Simulation summary

[r2SCAN+rVV10 with HSE06 band edges] Immm V3B4(001) on Fm-3m MgO(100), fit 2 (remark: this method failed a lab check: a barrier's change between two metals on one substrate): Schottky barrier height for electrons = 2.10 eV, Schottky barrier height for holes = 4.60 eV
[r2SCAN+rVV10 with HSE06 band edges] Ni(001) on ZrO2(210) (polar orthorhombic hafnia structure): Schottky barrier height for electrons = 1.81 eV; vs expt.: Ni on ZrO2: Schottky barrier for electrons 3.2 eV (ALD film on (100) Si, internal photoemission)
[r2SCAN+rVV10 with HSE06 band edges] La(001)/YF3(010) (β-YF3 structure): Schottky barrier height for electrons = 2.22 eV
[r2SCAN+rVV10 with HSE06 band edges] TmIn3(111)/SrZn2P2(0001) interface (remark: this method failed a lab check: a barrier's change between two metals on one substrate; 4f levels left out): Schottky barrier height for electrons = 0.720 eV, Schottky barrier height for holes = 0.726 eV